Computed values

Calculations on P substituting for Ge (site 2 of 2) in R8 Ge [R-3] (1 in 32) with r²SCAN yield a cell parameter a of 9.879 angstrom, a unit cell dimension c of 5.926 angstrom, a mean dopant–neighbour distance over the 4 closest atoms of 2.452 angstrom and an atomic volume change ΔΩ/Ω$_0$ of 0.021 %.
Calculations on Si$_2$CGe [#156] with PBEsol yield a cell parameter a of 3.413 angstrom, a unit cell dimension c of 5.937 angstrom, a density of 3.904 g cm⁻³, an average distance from each atom to its closest neighbor of 2.031 angstrom and a minimum atomic pair distance r$_{min}$ of 1.907 angstrom.
With PBE, we obtain for Fe at the Al position (Fe$_{\mathrm{Al}}$) in Co$_3$RhAl$_4$ [#229] (on 1 of 16 sublattice sites) a cell parameter a of 5.794 angstrom, a mean dopant–neighbour distance over the 8 closest atoms of 2.499 angstrom and an atomic volume change ΔΩ/Ω$_0$ of 0.103 %.
Calculations on titanium monosilicide [#65] with PBEsol yield a cell parameter a of 3.635 angstrom, a b-axis lattice constant of 4.110 angstrom and a unit cell dimension c of 3.789 angstrom.
Calculations on a (11-20) film of PdAu (approx. thickness: 7 Å, orientation: {110} (parent cubic basis)) with PBEsol yield a cell parameter a of 4.851 angstrom, a b-axis lattice constant of 4.885 angstrom, an average distance from each atom to its closest neighbor of 2.726 angstrom and a vertical distance between the top and bottom atoms of 5.572 angstrom.
Calculations on Cl substituting for S (site 2 of 2) in Hg6S2Se3Te [P3m1] (1 in 8) with LDA yield a cell parameter a of 4.302 angstrom, a unit cell dimension c of 20.88 angstrom, a mean dopant–neighbour distance over the 4 closest atoms of 2.846 angstrom and an atomic volume change ΔΩ/Ω$_0$ of 1.104 %.
With PBEsol, we obtain for ordered In$_{0.5}$Al$_{0.5}$BSb$_2$ [#8] a cell parameter a of 14.01 angstrom, a b-axis lattice constant of 4.036 angstrom, a unit cell dimension c of 7.027 angstrom, a density of 5.513 g cm⁻³, an average distance from each atom to its closest neighbor of 2.404 angstrom and an angle β between the conventional lattice vectors a and c of 99.61 deg.
In experiments on YIn (Pm-3m), a = 3.806 Å (CsCl type, 298 K). With r²SCAN, we obtain for B2 YIn [Pm-3m] a cell parameter a of 3.754 angstrom, a density of 6.394 g cm⁻³, an average distance from each atom to its closest neighbor of 3.251 angstrom and an average distance from In to its 8 nearest neighbors of 3.251 angstrom.
With r²SCAN, we obtain for O substituting for N (next to 3 Al and 1 In) in InAlN2 [Pmn21] (25% O) a cell parameter a of 3.244 angstrom, a b-axis lattice constant of 6.131 angstrom, a unit cell dimension c of 5.239 angstrom, a mean dopant–neighbour distance over the 4 closest atoms of 2.084 angstrom and an atomic volume change ΔΩ/Ω$_0$ of 2.034 %.
With PBEsol, we obtain for VCr$_3$B$_3$C [#38] a cell parameter a of 5.765 angstrom, a b-axis lattice constant of 2.934 angstrom, a unit cell dimension c of 7.732 angstrom, a density of 6.383 g cm⁻³, an average distance from each atom to its closest neighbor of 1.935 angstrom and a minimum atomic pair distance r$_{min}$ of 1.723 angstrom.
When Cs2NiF6 (Fm-3m) is measured, a = 8.92 Å (cubic). Calculations on Cs2NiF6 [Fm-3m] with PBEsol yield a cell parameter a of 8.827 angstrom, a density of 4.235 g cm⁻³, an average distance from each atom to its closest neighbor of 2.093 angstrom and a minimum atomic pair distance r$_{min}$ of 1.792 angstrom.
Calculations on Ge3SSeTe [P3m1] with PBEsol yield a cell parameter a of 3.948 angstrom and a unit cell dimension c of 9.964 angstrom.